First-principles data

Within HSEsol, the (010) surface of Bi3InS6 (space group P21/m) (8.0 Å film) is found to have a calculated band gap of 2.03 eV. A film, in (110) orientation, of TlSr (about 8 Å thick, with Ba for the outermost Sr) was studied in HSE06, where its calculated band gap equals 0.00 eV.